Simulation summary

[r²SCAN linear response, mean field] MgMn4Te5 (space group Cmcm), transition: Néel: mean-field Néel temperature by linear response = 459 K
[r²SCAN linear response, mean field] KFeS2 (space group I-42d): mean-field Néel temperature by linear response = 1560 K
[r²SCAN linear response, mean field] Sr3Fe2O5I2 (space group I4/mmm), transition: Néel: mean-field Néel temperature by linear response = 1143 K
[r²SCAN linear response, mean field] NiThO3 (space group Pm-3m): mean-field Néel temperature by linear response = 1054 K
[r²SCAN+U linear response] K2NiCoCl6 (space group P4/mmm), transition: Néel: mean-field Néel temperature by linear response = 387 K, Curie-Weiss temperature by linear response = -361 K, magnon bandwidth by linear response = 123 meV, magnon speed by linear response = 31.8 km/s
[r²SCAN linear response, mean field] Sr2Co2O5 (space group Pmmm): mean-field Néel temperature by linear response = 1178 K
[r²SCAN linear response, mean field] AuVF6 (space group P2/m): mean-field Néel temperature by linear response = 402 K
[r²SCAN linear response, mean field] K5Co2Fe3O10 (space group I-42d): mean-field Néel temperature by linear response = 1376 K
[r²SCAN linear response, mean field] Cs3Mn2Fe4As6 (space group Immm), transition: Néel: mean-field Néel temperature by linear response = 1555 K
[r²SCAN linear response, mean field] RbPtF3 (space group Pm-3m): mean-field Néel temperature by linear response = 1064 K
[r²SCAN linear response, mean field] MgVCl4 (space group P2/m): mean-field Néel temperature by linear response = 516 K
[PBE linear response, mean field] Nb3Mn2FeB4 (space group Pmmn), transition: Néel: mean-field Néel temperature by linear response = 922 K
[r²SCAN linear response, mean field] LaBi3Fe4O12 (space group R3c): mean-field Néel temperature by linear response = 920 K
[r²SCAN linear response, mean field] orthorhombic YFeO3 (space group Pnma), transition: Néel: mean-field Néel temperature by linear response = 860 K
[r²SCAN linear response] 4H-SrMnO3 (space group P63/mmc), transition: Néel: mean-field Néel temperature by linear response = 379 K, Curie-Weiss temperature by linear response = -420 K, magnon bandwidth by linear response = 67 meV, magnon speed by linear response = 19.7 km/s
[PBE+U linear response, mean field] Sr2CoSbO6 (space group P-1), transition: Néel: mean-field Néel temperature by linear response = 133 K